Calculations on bcc Mo asymmetric Σ75 (3 -4 0)/(2 -11 10) GB, 52.2° misorientation, with interstitial N (ML-potential energy ranking 18 of 147 (1 = lowest energy), solute loading 0.67 atoms per nm²) with RPBE (remark: not checked against measurements) yield a solute segregation energy with respect to the most stable solute site in bulk Mo (negative for attraction) of -1.42 eV.